DFT results

At the r2SCAN+rVV10 level, the band of the skeletal bend at N bonded to two C and Si (mixed with the skeletal bend at Si bonded to two C, N and O; one mode per cell) at the reacting site after the step O-H* + SiMe2(NMe2)2 → O-SiMe2(NMe2)* + HNMe2 on (101)-oriented alpha-cristobalite SiO2 with 4.9 Q3 Si-OH surface sites per nm² (1.6 nm² cell) (remark: the product may have lower forms; less sure, as it couples to atoms that were held) shows a share of the named motion in the band of 39 %.

According to r2SCAN+rVV10, the band of the rock of CH3 bonded to Si (mixed with the wag of SiH2 bonded to C and Ge; the higher in wavenumber of 2 such; 2 modes per cell) at the reacting site after the step SiH3CH3(g) → SiH2CH3* + H* (at the two atoms of one dimer (bare Ge and bare Ge)) on Si(001)-(2×1) slab with the remaining surface sites passivated by hydrogen (2.4 nm² cell) (remark: the product may have lower forms) has a share of the named motion in the band of 59 %.